First-principles data

formula, case, functional, remark, SAM formation energy per molecule vs the unfunctionalized surface and gas-phase precursor (negative if exothermic) [eV], SAM formation energy per area vs the unfunctionalized surface and gas-phase precursor (favorable when negative) [eV/nm²], work function Φ of the uncoated substrate [eV]
bare RuAl(110), "ordered monolayer of the alkyne C20H38 (R-C≡CH → RCC* + ½ H2, R = octadecyl), 3.19 molecules per nm², 2 per cell", rev-vdW-DF2, not checked against measurements; r2SCAN+rVV10's magnetism here may be an artefact, -3.59, -11.5, 4.97